{"formula": "OH-terminated monoclinic HfO₂(1̄11) (2.3 terminal and 2.3 bridging OH nm⁻²)", "case": "reaction C4H9S* + H* → BuSH at a full inhibitor layer of butanethiol (bound by BuSH + OH* → C4H9S* + H2O; 3.8 per nm²), surface cell area 1.31 nm²", "xc": "transition-state theory on r2SCAN+rVV10", "remark": "this method missed its lab check on layers' densities and losses", "Ea for desorption of the gaseous product (Arrhenius, 250 °C) [eV]": 1.17, "log10 of the pre-exponential factor for product desorption in s⁻¹ at 250 °C": 18.0, "base-10 logarithm of the product desorption rate constant in s⁻¹ at 250 °C": 6.7}
{"formula": "methylated amorphous SiO2 (a model of SiOCH), with 2.8 Si-CH3 and 1.4 OH per nm², carrying the product of O-H* + CoCp2 → O-Co(C5H5)* + CpH", "case": "reaction Co(C5H5)* + H2 → CoH* + CpH, 1.45 nm² supercell, gas pressure 10 Pa", "xc": "transition-state theory on optB88-vdW//r2SCAN+rVV10", "remark": "not checked against measurements; one patch of a glass that a learned potential made; the precursor's own reaction is doubtful; the slab may have a lower form", "Ea for desorption of the gaseous product (Arrhenius, 250 °C) [eV]": 2.01, "base-10 logarithm of the product desorption rate constant in s⁻¹ at 250 °C": -1.1}